(010) Ti5Sb surface (Cmmm), 6.5 Å film by PBEsol -> work function 4.52 eV